Calculated properties

According to r²SCAN, the zirconium manganese germanide ZrMn₄Ge₆ (Fmm2, orthorhombic) has an intraband plasma frequency of 1.44 eV, a root-mean-square Fermi velocity of 1.50 ×10⁵ m/s, an electrical resistivity times electron MFP of 40.0 ×10⁻¹⁶ Ω m², an ωp,min of 1.27 eV, a maximum plasma energy ħω_p of 1.68 eV and a resistivity scaling figure of merit ρλ for the best axis of 33.6 ×10⁻¹⁶ Ω m². At the r²SCAN level, the cerium yttrium bismuth oxide CeYBiO₂ (I4mm, tetragonal) shows an intraband plasma frequency of 3.82 eV, a root-mean-square Fermi velocity of 4.62 ×10⁵ m/s, an electrical resistivity times electron MFP of 22.8 ×10⁻¹⁶ Ω m², an ωp,min of 0.41 eV, a maximum plasma energy ħω_p of 4.66 eV and a resistivity scaling figure of merit ρλ for the best axis of 15.3 ×10⁻¹⁶ Ω m². At the r²SCAN level, the scandium titanium nitride Sc₂Ti₂N₃ (C2/m, monoclinic) shows an intraband plasma frequency of 2.59 eV, a root-mean-square Fermi velocity of 2.79 ×10⁵ m/s, an electrical resistivity times electron MFP of 22.0 ×10⁻¹⁶ Ω m², an ωp,min of 2.12 eV, a maximum plasma energy ħω_p of 3.01 eV and a resistivity scaling figure of merit ρλ for the best axis of 17.1 ×10⁻¹⁶ Ω m². According to r²SCAN, Pd5Au7 (C2/m) has an intraband plasma frequency of 5.58 eV, a root-mean-square Fermi velocity of 7.59 ×10⁵ m/s, an electrical resistivity times electron MFP of 12.3 ×10⁻¹⁶ Ω m², an ωp,min of 4.91 eV, a maximum plasma energy ħω_p of 5.98 eV and a resistivity scaling figure of merit ρλ for the best axis of 9.92 ×10⁻¹⁶ Ω m².